First-principles data

Crystal & Symmetry & Case & Theory & Remark & Result \\
\hline
wurtzite AlN & P63mc & As on Al's site, charge +2, no free-carrier scattering, 1e20 defects/cm³, averaged over directions & HSE06 (partly with r2SCAN force constants) + T-matrix and Boltzmann transport & the same calculation in r2SCAN missed its lab check on dopants that give free carriers; the defect's scattering is probably a little low & lattice thermal conductivity at 300 K (free paths limited by boundaries to 20 nm) 29.3 W/(m K); lattice thermal conductivity at 300 K (free paths limited by boundaries to 100 nm) 62.6 W/(m K); lattice thermal conductivity at 300 K (free paths limited by boundaries to 1000 nm) 111 W/(m K) \\
rock-salt MgO & - & nickel in an interstitial position (Niᵢ), uncharged & PBEsol (partly with r2SCAN force constants) + T-matrix and Boltzmann transport & the same calculation in r2SCAN missed its lab check; rough, as an atom is too loosely held to be harmonic & lattice thermal conductivity at 300 K (1e17 defects/cm³) 54.2 W/(m K); lattice thermal conductivity at 300 K (1e18 defects/cm³) 53.5 W/(m K); lattice thermal conductivity at 300 K (1e19 defects/cm³) 48.7 W/(m K); lattice thermal conductivity at 300 K (1e20 defects/cm³) 29.5 W/(m K); lattice thermal conductivity at 300 K (1e21 defects/cm³) 8.00 W/(m K) \\
β-SiC & - & phosphorus atom occupying a carbon lattice site (P_{C}), defects of charge +1 at 1 × 10²⁰ cm⁻³, no scattering by free electrons or holes & PBEsol (partly with r2SCAN force constants) + T-matrix and Boltzmann transport & the same calculation in r2SCAN missed its lab check on dopants that give free carriers; the defect's scattering is probably a little low; may not be converged in the phonon mesh & lattice thermal conductivity at 300 K (with only the defect's force-constant change) 353 W/(m K) \\
BN & F-43m & iron atom occupying a boron lattice site (Fe_{B}), uncharged, 5 unpaired e⁻ & HSE06 (partly with r2SCAN force constants) + T-matrix and Boltzmann transport & the same calculation in r2SCAN missed its lab check; leaves out scattering by the defect's spin or reorientation & lattice thermal conductivity at 300 K (1e17 defects/cm³) 900 W/(m K); lattice thermal conductivity at 300 K (1e18 defects/cm³) 866 W/(m K); lattice thermal conductivity at 300 K (1e19 defects/cm³) 709 W/(m K); lattice thermal conductivity at 300 K (1e20 defects/cm³) 371 W/(m K); lattice thermal conductivity at 300 K (1e21 defects/cm³) 120 W/(m K) \\
cubic In₂O₃ & - & tungsten atom occupying an indium lattice site (W_{In}), 1 × 10²⁰ cm⁻³ defects in the +3 charge state on C2 indium sites, excluding phonon scattering by free carriers & r2SCAN + T-matrix and Boltzmann transport & this method missed its lab check on dopants that give free carriers & lattice thermal conductivity at 300 K (with only the defect's mass change) 12.8 W/(m K) \\
B4 ZnO & - & calcium atom occupying a zinc lattice site (Ca_{Zn}), uncharged defects at 1E20/cm3, mean over crystal directions & PBEsol (partly with r2SCAN force constants) + T-matrix and Boltzmann transport & the same calculation in r2SCAN missed its lab check & lattice thermal conductivity at 300 K (free paths limited by boundaries to 20 nm) 9.53 W/(m K); lattice thermal conductivity at 300 K (free paths limited by boundaries to 100 nm) 17.8 W/(m K); lattice thermal conductivity at 300 K (free paths limited by boundaries to 1000 nm) 28.1 W/(m K) \\
ZnInGaO₄ & R3m & yttrium atom occupying a zinc lattice site (Y_{Zn}), ordered cell, q = +1, no phonon-electron scattering, n_def = 1e20 cm⁻³, isotropic average & r2SCAN + T-matrix and Boltzmann transport & this method missed its lab check on dopants that give free carriers; the real, disordered material conducts heat much less well & lattice thermal conductivity at 300 K (with only the defect's mass change) 24.1 W/(m K) \\
diamond (C) & - & selenium on a lattice site (Se_{C}), +2 charge state, excluding phonon scattering by free carriers & PBEsol (partly with r2SCAN force constants) + T-matrix and Boltzmann transport & the same calculation in r2SCAN missed its lab check on dopants that give free carriers; rough, as it's largely extrapolated to long waves; from a small supercell, whose images affect the defect strongly & lattice thermal conductivity at 300 K (1e21 defects/cm³) 164 W/(m K) \\
β-Ga2O3 & C2/m & interstitial Fe, charge +1, 3 unpaired electrons, no free-carrier scattering, 1e20 defects/cm³, axes b < c < a & r2SCAN + T-matrix and Boltzmann transport & this method missed its lab check on dopants that give free carriers; the defect's scattering is probably a little low; leaves out scattering by the defect's spin or reorientation; rough, as an atom is too loosely held to be harmonic & lattice thermal conductivity at 300 K (along a) 10.9 W/(m K); lattice thermal conductivity at 300 K (along b) 17.2 W/(m K); lattice thermal conductivity at 300 K (perpendicular to a and b) 14.1 W/(m K) \\
zinc-blende GeSi & F-43m & zirconium atom occupying a silicon lattice site (Zr_{Si}), ordered structure, neutral charge state, off-center Zr, defect concentration 1×10²⁰ cm⁻³ & HSE06 (partly with r2SCAN force constants) + T-matrix and Boltzmann transport & the same calculation in r2SCAN missed its lab check; from a small supercell, whose images affect the defect strongly; the real, disordered material conducts heat much less well & lattice thermal conductivity at 300 K (free paths limited by boundaries to 20 nm) 6.56 W/(m K); lattice thermal conductivity at 300 K (free paths limited by boundaries to 100 nm) 11.7 W/(m K); lattice thermal conductivity at 300 K (free paths limited by boundaries to 1000 nm) 19.3 W/(m K) \\
beta-Si₃N₄ & - & carbon atom occupying a nitrogen lattice site (C_{N}), N 2c site on the threefold axis, -1 charge state, free-carrier scattering neglected, defect concentration 1 × 10²⁰ cm⁻³, directionally averaged & r2SCAN + T-matrix and Boltzmann transport & this method missed its lab check on dopants that give free carriers; the defect's scattering is probably a little low; the change in the bonds probably reaches beyond the atoms calculated; this method makes the pure crystal's conductivity far too high & lattice thermal conductivity at 300 K (free paths limited by boundaries to 20 nm) 23.7 W/(m K); lattice thermal conductivity at 300 K (free paths limited by boundaries to 100 nm) 59.7 W/(m K); lattice thermal conductivity at 300 K (free paths limited by boundaries to 1000 nm) 124 W/(m K) \\
diamond-cubic Ge & Fd-3m & interstitial H, charge +1, no free-carrier scattering & PBEsol (partly with r2SCAN force constants) + T-matrix and Boltzmann transport & the same calculation in r2SCAN missed its lab check on dopants that give free carriers; the host's gap nearly or wholly closes in this functional; rough, as an atom is too loosely held to be harmonic & lattice thermal conductivity at 300 K (1e17 defects/cm³) 49.9 W/(m K); lattice thermal conductivity at 300 K (1e18 defects/cm³) 49.8 W/(m K); lattice thermal conductivity at 300 K (1e19 defects/cm³) 48.5 W/(m K); lattice thermal conductivity at 300 K (1e20 defects/cm³) 42.4 W/(m K); lattice thermal conductivity at 300 K (1e21 defects/cm³) 29.1 W/(m K) \\